Calculated properties

Within r2SCAN molecular dynamics, the recoil ejection of Co from the surface of bare Co(0001) (kick along the outward normal to the Co atom, which has 9 Co-Co bonds to the surface and is outermost, 0.63 nm² cell at 0 K, one trajectory after a recoil of 6.708 eV) is found to have a force pulling the Co back (at 12.77 fs) of 1.19 eV/Å, a force pulling the Co back (at 23 fs) of 1.77 eV/Å, a force pulling the Co back (at 36.3 fs) of 2.11 eV/Å, a force pulling the Co back (at 48.68 fs) of 2.05 eV/Å, a force pulling the Co back (at 65.88 fs) of 1.83 eV/Å and a force pulling the Co back (at 86.93 fs) of 1.42 eV/Å.